DFT-r2SCAN run on In₅As₄Sb (Cm), neutral vacancy on the arsenic sublattice (site 1 of 2), 30 atoms per supercell finished: calculated gap between filled and empty levels = 0.000 eV
r²SCAN+SOC run on IrRh3 (Pm-3m) finished: density of states within about 0.2 eV of the Fermi level = 1.206 states/eV per atom, mean Fermi velocity = 4.989 10⁵ m/s
DFT (LDA) run on Y₃InN₂ (P6₃/mmc) finished: density of states within about 0.4 eV of the Fermi level = 0.434 states/eV per atom
DFT-HSE06 run on HfFePtAl (F-43m), neutral Hf vacancy, 32-atom cell, from the pure elements (remark: doubtful: it includes the strain energy of another functional's geometry) finished: defect formation energy = -0.08 eV
PET-OMAD-S (machine-learned potential) run on Pt₂ZnGa₂ (P3̄m1), copper replacing zinc, 1 in every 6 substituted finished: substitution energy = 0.60 eV
PET-OMat-S (machine-learned potential) run on Rb₂AgRhCl₆ (Fm3̄m) finished: volume = 26.4 Å³ per atom
DFT-HSE06 run on Cs₃Rb₂I₅, (100) slab, around 8 Å thick, {211} surface in the parent cubic setting, substitutional Tl on the outermost Cs sites finished: calculated band gap = 2.96 eV
DFT-PBEsol run on Mg₂LaNbN₄ (Pmn2₁) finished: lattice constant a = 7.388 Å, lattice constant b = 5.938 Å, lattice constant c = 5.408 Å
MACE-MPA-0 (machine-learned potential) run on GaAl₂B₂N₅ (Imm2) finished: lowest optical phonon at the zone centre (negative if imaginary) = 155.6 cm⁻¹
PBEsol+D3(BJ) run on PbBrI(100) (Pnma), t_film = 8.7 Å (remark: doubtful: it includes the strain energy of another functional's geometry) finished: surface energy = 0.34 J/m²
DFT-HSE06 run on SrPtTeO6 (P312), neutral Xe interstitial, 27-atom cell finished: calculated widest gap near the Fermi level = 3.371 eV, calculated gap between filled and empty levels = 3.371 eV
r²SCAN+D4+SOC run on Zn₃Se₂Te (Imm2), arsenic replacing selenium, 1 in every 10 substituted (remark: doubtful: it includes the strain energy of another functional's geometry) finished: substitution energy = 1.94 eV